[HSE06-D3(BJ)//r2SCAN+rVV10] hydroxylated (101) surface of α-cristobalite SiO2 with 4.9 single silanol groups nm⁻², etch step (*NH)2(*O)SiF + HF(g) + NH3(g) → (*NH)(*O)SiF2···*NH2 + NH3(g) (HF adding across the Si-N back bond, with NH3 as the proton's relay; NH in place of two of the site's O neighbours), 1.63 nm² supercell (remark: not checked against measurements): reaction energy (from the separated reactants to the separated products) = -0.43 eV, reaction energy (from the separated reactants to the adsorbed products, before desorption) = -0.95 eV, desorption energy of the gaseous product = 0.51 eV
[optB88-vdW//rev-vdW-DF2] the reaction Ru(Me-amd)2(CO)2* → Ru(Me-amd)2(CO)* + CO* on Ru(10-15) precovered with 1.8 Me-amd per nm², 1.69 nm² cell, Me-amd: N,N'-dimethylacetamidinate (remark: the same calculation in rev-vdW-DF2 missed its lab check on clean surfaces' barriers; it binds differently on the clean surface): energy of the transition state less that on the clean surface, both relative to the gas = 1.56 eV
[PBEsol] β-Si3N4(0001) with surface densities of 6.0 nm⁻² for NH2 and 6.0 nm⁻² for NH, band of the Mo-N stretch of N bonded to two C and Mo (mixed with the skeletal bend at Mo bonded to four N; the higher in wavenumber of 2 such; one mode per cell) at the reacting site after the step N-H* + Mo(NtBu)2(NMe2)2 → N-Mo(NtBu)2(NMe2)* + HNMe2, 1.5 nm² surface cell (remark: such values missed their lab check in r2SCAN+rVV10; the product may have lower forms): harmonic wavenumber = 569 cm-1
[r2SCAN with semicore states] amorphous multicomponent oxide with In, Ga and Zn cations in a mole ratio of 2:3:1, O atom (bonded to 1 In, 2 Ga and 1 Zn at 1.89 to 2.19 Å), defect-free quenched configuration #5 (remark: such values missed their lab check; a learned potential made the glass): quadrupole coupling C_Q of ¹⁷O = 4.32 MHz
[rev-vdW-DF2] W(110) (clean), band of the umbrella of CH3 bonded to Si (one mode per cell) at the reacting site after the step SiMe3(NMe2) → SiMe3* + NMe2*, 1.1 nm² surface cell (remark: such values missed their lab check in r2SCAN+rVV10; the product may have lower forms): harmonic wavenumber = 1198 cm-1
[r2SCAN+rVV10 on rescaled rev-vdW-DF2 geometries] Cl(ads) on the Si-terminated (110) face of Mo3Si, chlorine in the energetically favored site, area density 1.5 nm⁻² (remark: the same calculation in rev-vdW-DF2 missed its lab check on pure metals): adsorption energy (Cl taken from gaseous HCl minus ½ H2, negative if exothermic) = -1.02 eV
[binary-encounter-Bethe (BEB) theory on G0W0 levels//ωB97X-D3(BJ)] gaseous Sb(NH2)3, name: triamidoantimony (remark: not checked against measurements): total electron-impact ionization cross section at 10 eV = 0.299 Å², total electron-impact ionization cross section at 12 eV = 1.19 Å², total electron-impact ionization cross section at 15 eV = 2.87 Å², total electron-impact ionization cross section at 20 eV = 5.76 Å², total electron-impact ionization cross section at 30 eV = 9.73 Å², total electron-impact ionization cross section at 50 eV = 12.8 Å²
[r²SCAN] Sn (space group I41/amd), tI4 white-tin structure, shear on (110) along [001], others relaxed (remark: past the first instability in r2SCAN): strain normal to the plane (at 10.5% shear strain) = 0.5 %, strain normal to the plane (at 12.2% shear strain) = 0.6 %, strain normal to the plane (at 14% shear strain) = 0.7 %, strain normal to the plane (at 17.5% shear strain) = 0.6 %
[r2SCAN on HSE06 geometries] hexagonal La2O3 (space group P-3m1), F on O's site next to a vacancy of O, charge -1, spin 1, on the O site with 6 La at a mean 2.73 Å and the O site with 4 La at a mean 2.39 Å, about Cs symmetry, nucleus: La with 7 O at 2.36 to 2.78 Å, 5.37 Å from the atom with the most spin, mean of 2 alike: net spin on the atom (in its Voronoi cell) = 0.021 electrons
[HSE06] missing arsenic atom near the interface of Al0.25Ga0.75As coherently grown on GaAs(001), 5.0 Å deep in Al0.25Ga0.75As from interface 1, site coordinated by 1 Al and 3 Ga (remark: one site in one model; one charge is only metastable; this method missed its lab check): transition level above valence band of GaAs (+3/+1) = -0.15 eV, transition level below conduction band of GaAs (+3/+1) = 1.40 eV, transition level above valence band of Al0.25Ga0.75As (+3/+1) = -0.01 eV, transition level below conduction band of Al0.25Ga0.75As (+3/+1) = 1.59 eV, transition level above valence band of GaAs (+2/+1) = -0.33 eV, transition level below conduction band of GaAs (+2/+1) = 1.58 eV
[HSE06] wurtzite AlN (space group P63mc), Mn on Al's site, net spin 4 μB at charge 0 and 5 μB at charge -1 (remark: such values missed their lab check): relaxation energy (charge 0, from the geometry of charge -1) = 0.81 eV, Huang Rhys factor (charge 0, from the geometry of charge -1) = 11, effective phonon energy (charge 0, along the 0/-1 configuration coordinate) = 64 meV, relaxation energy (charge -1, from the geometry of charge 0) = 0.87 eV, Huang Rhys factor (charge -1, from the geometry of charge 0) = 13, effective phonon energy (charge -1, along the 0/-1 configuration coordinate) = 60 meV
[G0W0@ωB97X-D3(BJ)//ωB97X-D3(BJ)] gaseous Ir(acac)(chd), name: (acetylacetonato)(1,3-cyclohexadiene)iridium (remark: not checked against measurements): binding energy of occupied level 1 (counted from the highest, with levels of like energy grouped) = 7.1 eV, binding energy of occupied level 2 (counted from the highest, with levels of like energy grouped) = 7.6 eV, binding energy of occupied level 3 (counted from the highest, with levels of like energy grouped) = 8.3 eV, binding energy of occupied level 4 (counted from the highest, with levels of like energy grouped) = 9.0 eV, binding energy of occupied level 5 (counted from the highest, with levels of like energy grouped) = 10.6 eV, binding energy of occupied level 6 (counted from the highest, with levels of like energy grouped) = 10.8 eV